Calculated properties

* ScFeBi2O6 (P4/mmm, tetragonal): MACE-MPA-0 (machine-learned potential) GH 76.27 GPa, polycrystalline Young's modulus (Hill) 195.3 GPa, C11 254.8 GPa, C12 94.84 GPa, C13 94.99 GPa, C33 252.2 GPa
* Fe9Co2Mn (P4/mmm, tetragonal): PET-OMat-S (machine-learned potential) C44 159.8 GPa, VRH Poisson's ratio -0.126, longitudinal wave speed cL in a polycrystal 3.993 km s⁻¹, vt (polycrystal) 2.977 km s⁻¹, θD from the mean sound velocity 432.4 K
* stibivanite (Sb2VO5) (C2/c, monoclinic), FM state: HSEsol net magnetic moment μ 0.12 μB/atom
* Ni2CoFe3 (C2/m, monoclinic): SevenNet-0 (machine-learned potential) formation enthalpy -0.05 eV atom⁻¹
* Co7Al (Fm-3m), +1.6% biaxial strain in the (001) plane, other dimensions held: EAM (force field) strain energy per atom 5.699 meV per atom, mean biaxial stress (tension positive) 4.705 GPa
* SnSe (P21/m), -3% uniaxial strain along [100], other dimensions held: vdW-DF-C09 (remark: doubtful: the gap is so narrow that the bands may be inverted) effective mass of electrons 0.19 m_e
* C7H5N3O6 (P-1, triclinic): rVV10 (remark: doubtful: the cell isn't fully relaxed) effective mass of electrons 3.97 m_e
* GaHgIr2 (Fm-3m, cubic): vdW-DF-cx near-Fermi-level density of states (DOS, window half-width ≈ 0.2 eV) 0.344 states/eV per atom, avg. Fermi velocity vF 6.870 10⁵ m/s, GH 37.85 GPa, polycrystalline Young's modulus (Hill) 107.4 GPa, C11 263.8 GPa, C12 200.2 GPa
* AlMn5Pt6 (C2/m, monoclinic): HSEsol (remark: not the ground state) net magnetic moment μ 1.89 μB/atom
* YCuSn2S4 (P2/m): HSE06 hybrid DFT (remark: doubtful: it includes the strain energy of another functional's geometry) formation enthalpy -0.82 eV atom⁻¹
* PtFeBaO6 (P-31c, trigonal), AFM, alternating (0001) planes: r2SCAN meta-GGA unit-cell edge length a 5.110 Å, lattice constant c 11.46 Å, calculated density 6.207 g cm⁻³, mean nearest-neighbour (NN) spacing 1.955 Å
* W3Pb (Pm-3n), +1.5% biaxial strain in the (111) plane: r2SCAN meta-GGA near-Fermi-level density of states (DOS, window half-width ≈ 0.2 eV) 0.581 states/eV per atom, strain energy per atom 6.803 meV per atom, mean biaxial stress (tension positive) 3.965 GPa